formula  symmetry  method  cell volume per atom [A^3/atom]
MnMo2O4  No. 227  r2SCAN+U  12.5